{"formula": "Au2SnSb", "sg": "R3m", "case": "(11-20) surface plane, thickness t = 10.3 Å", "xc": "GGA-PBEsol", "workfunction [eV]": 4.4}
{"formula": "CaRhZn", "sg": "Pnma", "case": "(010) surface, 13.1 Å film", "xc": "GGA-PBEsol", "workfunction [eV]": 3.5}
{"formula": "Cr4Fe5", "sg": "I4/mmm", "case": "(110) surface plane, thickness t = 11.8 Å", "xc": "mBEEF", "workfunction [eV]": 4.8}
{"formula": "HfPt2Si2", "sg": "I4/mmm", "case": "(100) surface, 7.9 Å film", "xc": "vdW-DF-C09", "workfunction [eV]": 4.7}
{"formula": "HfNbCSn", "sg": "P63mc", "case": "(11-20) surface plane, thickness t = 8.1 Å", "xc": "HSE06 hybrid DFT", "workfunction [eV]": 3.8}
{"formula": "Hf3Se4", "sg": "C2/m", "case": "(010) surface plane, thickness t = 8.9 Å", "xc": "HISS", "workfunction [eV]": 3.9}
{"formula": "YbAl3", "sg": "Pm-3m", "case": "(111) surface, 9.7 Å film", "xc": "MS-B86bl", "workfunction [eV]": 3.5}
{"formula": "NiCu3", "sg": "P4/mmm", "case": "(110) surface plane, thickness t = 3.5 Å", "xc": "r2SCAN+rVV10", "workfunction [eV]": 4.9}